| compound | space group | method | remark | result |
|---|---|---|---|---|
| SbBPAs | R3m | PET-OMAD-S (machine-learned potential) | - | elastic constant C44 8.80 GPa; Poisson's ratio (Hill average) 0.319 |
| AsB4P2Sb | P3m1, No. 156 | WC | doubtful: it includes the strain energy of another functional's geometry | energy of formation -0.02 eV per atom |
| Al4Cu2Ir | Cmmm, No. 65 | HSEsol | doubtful: the k-mesh, or the interpolation on it, may be too coarse | shear modulus (Hill average) 94.96 GPa; Young's modulus (Hill average) 235.5 GPa |
| ordered Sr0.5Ca0.5Pt3In2 | P6/mmm, No. 191 | r²SCAN | - | volume 20.6 Å³ per atom |